{"compound": "zinc copper nickel selenide Zn4CuNiSe8", "space_group": "F-43m, cubic", "method": "DFT-PBEsol", "DOS near EF (about ±0.4 eV) [states/eV per atom]": 0.737}
{"compound": "copper germanium selenide", "space_group": "Cm, monoclinic", "system": "Mn_Ge, 1 in 5", "method": "DFT-r2SCAN", "DOS near EF (about ±0.4 eV) [states/eV per atom]": 0.274, "spin polarisation in the vicinity of the Fermi level [%]": 22.30, "net spin magnetization integrated over the cell [μB]": 3.734, "maximum local spin moment [μB]": 4.027}
{"compound": "Ge2PbSSn2Te4", "space_group": "P1, triclinic", "method": "DFT-r2SCAN", "median photon energy of the optical transitions [eV]": 2.109, "mixing enthalpy with respect to Cm Sn2Ge3STe4 and Cm Sn2Pb3STe4 [meV atom⁻¹]": -1.976}
{"compound": "ZrAgAl intermetallic", "space_group": "P-6m2, hexagonal", "method": "DFT-r2SCAN", "DOS near EF (about ±0.2 eV) [states/eV per atom]": 0.580, "average band velocity magnitude at EF [10⁵ m/s]": 4.068}
{"compound": "SeTeZr", "space_group": "P63mc, hexagonal", "system": "sheet, 1 layer", "method": "optB86b-vdW", "theoretical energy gap [eV]": 0.0}
{"compound": "eta-CCr3Nb3", "system": "Ti_Cr (6-fold site), 1 in 12", "method": "MACE-MPA-0 (machine-learned potential)", "substitution energy [eV]": 0.2}
{"compound": "CuAl5 intermetallic", "space_group": "P4/mmm, tetragonal", "method": "DFT (LDA)", "DOS near EF (about ±0.2 eV) [states/eV per atom]": 0.365}
{"compound": "Mg5Pt2 intermetallic", "space_group": "C2/c, monoclinic", "system": "(0 0 1) face, 11.2 Å film", "method": "SevenNet-l3i5 (machine-learned potential)", "E_surf [J/m²]": 0.9}
{"compound": "FePtPd2Ni12", "space_group": "Pmm2", "system": "neutral Pt-on-Ni antisite (site 4 of 8), 32-atom cell", "method": "DFT-r2SCAN", "mean radial displacement of the defect's first coordination shell (positive outward) [angstrom]": 0.049, "displacement d_max of the most displaced host atom [angstrom]": 0.100}
{"compound": "CsRbK4Br6", "space_group": "C2/m", "method": "DFT-r2SCAN", "electron band mass [m_0]": 0.39}
{"compound": "Br2Cl4NbRb2", "space_group": "I4/mmm, tetragonal", "method": "PET-OMat-S (machine-learned potential)", "volume per atom [Å³/atom]": 33}
{"compound": "C6Si5Sn", "space_group": "P-4m2, tetragonal", "method": "DFT-HSE06", "theoretical largest Eg near the Fermi energy [eV]": 1.927, "theoretical E_gap (HOMO-LUMO) [eV]": 1.927}
{"compound": "YAlO3", "space_group": "Pnma", "system": "Cr substituting for Al, 1 in 8", "method": "DFT-HSE06", "unit-cell edge length a [angstrom]": 5.354, "unit cell dimension b [angstrom]": 7.382, "lattice parameter c [angstrom]": 5.176, "average bond length at the dopant site (6 nearest neighbors) [angstrom]": 1.965, "ΔV_atom/V_atom [%]": 0.993}
{"compound": "HfTiMoNi intermetallic", "space_group": "P4mm, tetragonal", "method": "DFT-PBEsol", "DOS near EF (about ±0.2 eV) [states/eV per atom]": 0.860, "average band velocity magnitude at EF [10⁵ m/s]": 3.281, "isotropic shear modulus μ (Hill approximation) [GPa]": 55.71, "Young's modulus (Voigt–Reuss–Hill average) [GPa]": 150.6, "elastic stiffness constant C11 [GPa]": 252.3, "elastic stiffness constant C12 [GPa]": 149.1}
{"compound": "palladium nickel indium antimonide PdNi2InSb", "space_group": "P3m1, trigonal", "system": "(11-20) face, 8.4 Å film", "method": "v2-sregTM", "work function [eV]": 4.7}
{"compound": "RuNi4 intermetallic", "space_group": "I4/m, tetragonal", "method": "PET-OMat-S (machine-learned potential)", "remark": "without LO-TO splitting", "highest phonon wavenumber at q = 0 (without LO–TO splitting) [cm^-1]": 257}
{"compound": "rhodium antimonide Rh2Sb", "space_group": "Pnma, orthorhombic", "system": "neutral Sb_Rh (site 2 of 2), 24-atom cell", "method": "DFT-PBEsol", "DOS near EF (about ±0.4 eV) [states/eV per atom]": 0.567}
{"compound": "zinc metasilicate", "space_group": "Pnma, orthorhombic", "method": "DFT-PBEsol", "volumetric mass density [g/cm^3]": 5.647, "nearest-neighbor distance averaged over all atoms [angstrom]": 1.836, "unit-cell edge length a [angstrom]": 4.919, "unit cell dimension b [angstrom]": 7.010, "lattice parameter c [angstrom]": 4.825, "mean interatomic distance between silicon and its 6 nearest neighbouring atoms [angstrom]": 1.807, "measured": "ZnSiO3 (ilmenite, R-3): density = 5.253 g/cm³ (X-ray density, powder X-ray diffraction)"}
{"compound": "As2GeIn7N6", "space_group": "Pmm2, orthorhombic", "system": "far pair", "method": "DFT-HSE06", "DOS near EF (about ±0.4 eV) [states/eV per atom]": 0.096}
{"compound": "barium magnesium arsenide BaMg2As2", "space_group": "I4/mmm, tetragonal", "system": "neutral Li_i, 45-atom cell, from the pure elements", "method": "r2SCAN+D3(BJ)-ATM", "remark": "doubtful", "formation enthalpy [eV]": 1.3}
{"compound": "Ge4HfIr2Ni4Ti", "space_group": "I4mm, tetragonal", "method": "DFT-HSE06", "DOS near EF (about ±0.4 eV) [states/eV per atom]": 0.539}
{"compound": "MoPd5 intermetallic", "space_group": "P-62m, hexagonal", "system": "(10-10) face, 8.3 Å film", "method": "DFT-r2SCAN", "E_surf [J/m²]": 1.9}
{"compound": "PtNi2 intermetallic", "space_group": "Cmcm, orthorhombic", "system": "(0 1 0) face, 11.0 Å film", "method": "DFT-r2SCAN", "nearest-neighbor distance averaged over all atoms [angstrom]": 2.498, "separation of the film's two opposite outermost atomic planes [angstrom]": 9.037, "minimum distance between any two atoms [angstrom]": 2.444}
{"compound": "Mg3CdS4", "space_group": "P-43m", "system": "Cl substituting for S, 1 in 16", "method": "PET-OMAD-S (machine-learned potential)", "substitution energy [eV]": 0.3}